DFT results

Task: estimate the mBEEF result for NbPtPd₄ (Cmmm).
Answer: density of states within about 0.4 eV of the Fermi level 0.681 states/eV per atom

Q: What does rVV10 give for Pd on the Ta site (site 1 of 2) in 6R-TaS₂ (1/8 substitution)?
A: The density of states within about 0.4 eV of the Fermi level is 0.571 states/eV per atom.

Q: What does AM05 give for a neutral Pt vacancy (site 1 of 3) in Pt₅Cu₃ (R3̄m) (periodic cell with 32 atoms)?
A: The density of states within about 0.4 eV of the Fermi level is 0.818 states/eV per atom.

Task: estimate the HSE06 hybrid DFT result for Cu₂HgGeSe₂Te₂ (C2).
Answer: density of states within about 0.4 eV of the Fermi level 0.023 states/eV per atom

Task: estimate the r²SCAN+rVV10 result for a neutral C self-interstitial in Ni₆In₂C (Fm3̄m) (periodic cell with 36 atoms).
Answer: density of states within about 0.4 eV of the Fermi level 0.550 states/eV per atom

Task: estimate the r2SCAN meta-GGA result for Hf₃Zr₂S₈Te₂ (P3̄m1).
Answer: density of states within about 0.4 eV of the Fermi level 0.192 states/eV per atom

Q: What does DFT (PBEsol) give for NiSbO₂ (C222₁)?
A: The density of states within about 0.4 eV of the Fermi level is 0.231 states/eV per atom, the spin polarisation near the Fermi level is -61.31 % and the largest spin moment on one atom is 0.920 μB.

Q: What does DFT-LDA give for Sn₄Si₃Ge₅ (Cm)?
A: The density of states within about 0.4 eV of the Fermi level is 0.102 states/eV per atom.

Task: estimate the DFT (PBEsol) result for Cu on the S site (site 2 of 3) in V₅S₈ (C2/m) (1/16 substitution) (remark: doubtful: the moment doesn't fit the electron count, so bands are partly filled on this k-mesh).
Answer: density of states within about 0.4 eV of the Fermi level 0.641 states/eV per atom, spin polarisation near the Fermi level 14.16 %, net spin moment of the cell 2.443 μB and largest spin moment on one atom 1.311 μB

Task: estimate the DFT (PBEsol) result for Si on the Ga site (site 4 of 7) in Ga₇AlN₆As₂ (P3m1) (1/21 substitution).
Answer: density of states within about 0.4 eV of the Fermi level 0.153 states/eV per atom

Task: estimate the r2SCAN meta-GGA result for Cd substituting for Pd (12-fold site) in SrPd3P (C2/m) (1 in 18).
Answer: density of states within about 0.4 eV of the Fermi level 0.371 states/eV per atom

Q: What does DFT-LDA give for a neutral Hf vacancy in Hf₂ZrTiN₂ (Amm2) (periodic cell with 24 atoms)?
A: The density of states within about 0.4 eV of the Fermi level is 0.607 states/eV per atom.

Q: What does WC give for W substituting for Nb (site 5 of 7) in HfNb7C6Si2 (P3m1) (14.3% W)?
A: The density of states within about 0.4 eV of the Fermi level is 0.374 states/eV per atom.

Q: What does HSE06 hybrid DFT give for Ti substituting for Hf (site 2 of 2) in Hf3Ta2NbC6 (P-3m1) (1 in 9)?
A: The density of states within about 0.4 eV of the Fermi level is 0.228 states/eV per atom.

Q: What does DFT (PBEsol) give for Si substituting for Al in PtCu2Al (I-4m2) (1 in 8)?
A: The density of states within about 0.4 eV of the Fermi level is 0.343 states/eV per atom.

Task: estimate the r2SCAN meta-GGA result for Sb on the Si site in TaSi₂ (P3₂12) (1/18 substitution).
Answer: density of states within about 0.4 eV of the Fermi level 0.284 states/eV per atom